Within LAK on r2SCAN geometries, an O atom (bonded to 1 In and 2 Ga; 3.00 Å from the defect) at an O vacancy (charge +2; the missing O was bonded to 2 In and 1 Ga; nearest metals Ga at 1.9 Å, In at 2.4 Å, In at 2.6 Å, Ga at 3.5 Å and Ga at 3.5 Å) in amorphous InGaZnO4 quenched at 270 K/ps (remark: such values missed their lab check; a learned potential made the glass) is found to have a ¹⁷O quadrupolar coupling constant C_Q of 5.97 MHz.
An O atom (bonded to 2 In and 1 Ga; 3.23 Å from the defect) at an O vacancy (charge 0; the missing O was bonded to 1 In and 2 Ga; nearest metals Ga at 1.4 Å, In at 1.7 Å, Ga at 2.9 Å, Zn at 3.3 Å and Ga at 3.4 Å) in amorphous indium gallium zinc oxide with an atomic ratio of In:Ga:Zn = 1:2:1 was studied in r2SCAN (remark: such values missed their lab check; a learned potential made the glass), where its ¹⁷O quadrupolar coupling constant C_Q equals 5.68 MHz and its EFG asymmetry parameter η equals 0.26.
Within r2SCAN, an O atom (bonded to 1 Ga and 2 Zn at 1.80 to 1.93 Å) in amorphous indium gallium zinc oxide with an atomic ratio of In:Ga:Zn = 1:3:6 (defect-free, quenched sample 4) (remark: such values missed their lab check; a learned potential made the glass) is found to have a ¹⁷O quadrupolar coupling constant C_Q of 4.96 MHz and an EFG asymmetry parameter η of 0.61.
Within HSE06 on r2SCAN geometries, an O atom (bonded to 1 In and 2 Ga; 3.27 Å from the defect) at an O vacancy holding one H (charge +1; as H on metal; the missing O was bonded to 1 In and 2 Ga; nearest metals Ga at 1.8 Å, In at 2.0 Å, Ga at 2.7 Å, Zn at 3.2 Å and In at 3.3 Å) in amorphous In-Ga-Zn oxide (In:Ga:Zn = 2:1:1) (remark: such values missed their lab check; a learned potential made the glass; the sign means little, as η is near 1) is found to have a ¹⁷O quadrupolar coupling constant C_Q of -5.37 MHz.
Within LAK on r2SCAN geometries, an O atom (bonded to 1 In, 2 Ga and 1 Zn; 3.03 Å from the defect) at an O vacancy (charge +2; the missing O was bonded to 1 In, 1 Ga and 2 Zn; nearest metals In at 2.3 Å, Zn at 2.4 Å, Zn at 2.5 Å, Ga at 3.1 Å and Zn at 3.2 Å) in amorphous indium gallium zinc oxide with an atomic ratio of In:Ga:Zn = 4:1:1 (remark: such values missed their lab check; a learned potential made the glass; includes a lasting rearrangement of the glass) is found to have a ¹⁷O quadrupolar coupling constant C_Q of 4.06 MHz.
Within LAK on r2SCAN geometries, an O atom (bonded to 2 In and 1 Zn; 3.55 Å from the defect) at an O vacancy holding one H (charge +1; as H on metal; the missing O was bonded to 3 In and 1 Zn; nearest metals Zn at 2.0 Å, In at 2.2 Å, In at 2.2 Å, In at 2.7 Å and Zn at 3.3 Å) in amorphous In-Zn-O with In:Zn = 1:1 (remark: such values missed their lab check; a learned potential made the glass; the sign means little, as η is near 1) is found to have a ¹⁷O quadrupolar coupling constant C_Q of -3.39 MHz.
Within HSE06 on r2SCAN geometries, an O atom (bonded to 2 In and 2 Ga; to 1 In and 2 Ga without the defect; 2.70 Å from the defect) at an O vacancy holding one H (charge +1; as H on metal; the missing O was bonded to 3 In and 1 Ga; nearest metals Ga at 1.8 Å, In at 2.3 Å, In at 2.4 Å, In at 2.8 Å and In at 3.7 Å) in amorphous In-Ga-O with In:Ga = 3:1 (remark: such values missed their lab check; a learned potential made the glass) is found to have a ¹⁷O quadrupolar coupling constant C_Q of -4.14 MHz.
Within HSE06 on r2SCAN geometries, an O atom (bonded to 3 In and 1 Ga; 2.52 Å from the defect) at interstitial H (charge +1; as a hydroxyl; nearest metals In at 2.5 Å, Ga at 2.6 Å, In at 2.7 Å, In at 2.7 Å and In at 2.8 Å) in amorphous indium gallium zinc oxide with an atomic ratio of In:Ga:Zn = 3:1:1 (remark: such values missed their lab check; a learned potential made the glass) is found to have a ¹⁷O quadrupolar coupling constant C_Q of -3.16 MHz.
Within r2SCAN, an O atom (bonded to 4 Ga at 1.89 to 2.24 Å) in Ga2O3 in the amorphous state (defect-free, quenched sample 4) (remark: such values missed their lab check; a learned potential made the glass) is found to have a ¹⁷O quadrupolar coupling constant C_Q of 2.67 MHz and an EFG asymmetry parameter η of 0.40.
An O atom (bonded to 2 In, 1 Ga and 1 Zn; 2.93 Å from the defect) at an O vacancy (charge +2; the missing O was bonded to 2 In and 1 Zn; nearest metals Zn at 2.0 Å, In at 2.3 Å, In at 2.6 Å, Ga at 3.2 Å and Zn at 3.3 Å) in amorphous indium gallium zinc oxide with an atomic ratio of In:Ga:Zn = 3:1:2 was studied in HSE06 on r2SCAN geometries (remark: such values missed their lab check; a learned potential made the glass; the sign means little, as η is near 1), where its ¹⁷O quadrupolar coupling constant C_Q equals 2.45 MHz.
Within HSE06 on r2SCAN geometries, an O atom (bonded to 2 In and 1 Zn; 3.66 Å from the defect) at an O vacancy (charge +2; the missing O was bonded to 2 In and 2 Zn; nearest metals In at 2.2 Å, Zn at 2.2 Å, Zn at 2.2 Å, In at 2.3 Å and Zn at 3.6 Å) in amorphous indium gallium zinc oxide with an atomic ratio of In:Ga:Zn = 5:1:6 (remark: such values missed their lab check; a learned potential made the glass; includes a lasting rearrangement of the glass; the sign means little, as η is near 1) is found to have a ¹⁷O quadrupolar coupling constant C_Q of 3.52 MHz.
An O atom (neighbours Zn at 1.96 Å (which has 4 O), Zn at 2.04 Å (5 O), Zn at 2.06 Å (4 O), Zn at 2.09 Å (4 O), In at 2.63 Å (5 O); 3.93 Å from the defect) at an O vacancy holding one H (charge -1; as H on metal; the missing O was bonded to 4 In; nearest metals In at 1.9 Å, In at 2.2 Å, In at 2.3 Å, In at 2.7 Å and Zn at 2.9 Å) in amorphous In-Zn-O with In:Zn = 1:2 was studied in LAK on r2SCAN geometries (remark: such values missed their lab check; a learned potential made the glass; it may ionize in a larger cell; metals trap two of the electrons, and in HSE06 such forms are almost never as stable as charge +1), where its ¹⁷O quadrupolar coupling constant C_Q equals 3.00 MHz and its EFG asymmetry parameter η equals 0.86.
Within LAK on r2SCAN geometries, an O atom (bonded to 1 Ga and 3 Zn; 3.82 Å from the defect) at interstitial H (charge -1; as a hydroxyl; nearest metals Ga at 2.3 Å, Zn at 2.5 Å, Zn at 2.8 Å, Zn at 2.9 Å and Zn at 3.0 Å) in amorphous Ga-Zn-O with Ga:Zn = 1:1 (remark: such values missed their lab check; a learned potential made the glass; metals trap two of the electrons, and in HSE06 such forms are almost never as stable as charge +1; includes a lasting rearrangement of the glass; the sign means little, as η is near 1) is found to have a ¹⁷O quadrupolar coupling constant C_Q of -3.00 MHz.
Within HSE06 on r2SCAN geometries, an O atom (bonded to 1 Ga and 2 Zn; 2.90 Å from the defect) at interstitial H (charge -1; as H on metal; nearest metals Ga at 1.6 Å, Zn at 1.8 Å, Ga at 3.0 Å, Ga at 3.3 Å and Zn at 3.4 Å) in amorphous indium gallium zinc oxide with an atomic ratio of In:Ga:Zn = 1:3:2 (remark: such values missed their lab check; a learned potential made the glass; usually not the lowest form at this charge) is found to have a ¹⁷O quadrupolar coupling constant C_Q of 5.80 MHz.
An O atom (bonded to 2 In and 2 Ga at 1.92 to 2.15 Å) in amorphous indium gallium zinc oxide with an atomic ratio of In:Ga:Zn = 1:4:1 (defect-free, quenched sample 1) was studied in r2SCAN (remark: such values missed their lab check; a learned potential made the glass), where its ¹⁷O quadrupolar coupling constant C_Q equals 2.33 MHz and its EFG asymmetry parameter η equals 0.74.
An O atom (bonded to 2 In, 1 Ga and 1 Zn; 3.50 Å from the defect) at an O vacancy (charge +2; the missing O was bonded to 2 In, 1 Ga and 1 Zn; nearest metals Zn at 1.8 Å, Ga at 2.5 Å, In at 2.6 Å, In at 2.7 Å and Zn at 3.5 Å) in amorphous In-Ga-Zn oxide (In:Ga:Zn = 4:2:3) was studied in LAK on r2SCAN geometries (remark: such values missed their lab check; a learned potential made the glass; the structure isn't a minimum in HSE06), where its ¹⁷O quadrupolar coupling constant C_Q equals 2.84 MHz.